Simulation summary

formula; space group; system; theory; remark; defect formation enthalpy ΔHf [eV]
Nb8Ti2Ge3Si3; P1, No. 1; neutral interstitial H atom (H_i), 32-site supercell, all Δμ = 0 relative to the elemental phases; r2SCAN+D3(BJ)-ATM+SOC; doubtful: it includes the strain energy of another functional's geometry; -0.36
AgLuCs2Cl6; Fm-3m, No. 225; neutral Cs vacancy (VCs), 40-site supercell, all Δμ = 0 relative to the elemental phases; optB88-vdW; doubtful: it includes the strain energy of another functional's geometry; 6.00
Zn3Cd4Te7; Imm2, No. 44; neutral Zn vacancy (VZn) (site 3 of 3), 28-site supercell, all Δμ = 0 relative to the elemental phases; GGA-PBEsol; -; 2.32
Ti4HfC2N3; C2/m, No. 12; neutral N vacancy (VN) (next to 2 Hf and 4 Ti), 30-site supercell, all Δμ = 0 relative to the elemental phases; HSE06 hybrid DFT; doubtful: it includes the strain energy of another functional's geometry; 2.77
CuGa5Te8; P-42m; neutral Cu-on-Ga antisite (site 1 of 2), 28-atom cell, from the pure elements; GGA-PBEsol; -; 0.74
HfFeB4; Cmmm; neutral C interstitial, 24-atom cell, from the pure elements; r2SCAN meta-GGA; -; 5.10
Ga3N2P; R3, No. 146; neutral interstitial O atom (O_i), 24-site supercell, all Δμ = 0 relative to the elemental phases; DFT-LDA; doubtful: it includes the strain energy of another functional's geometry; -1.07
WNbTiN3; P3m1, No. 156; neutral N vacancy (VN) (next to 3 Nb and 3 W), 24-site supercell, all Δμ = 0 relative to the elemental phases; BEEF-vdW; -; 3.32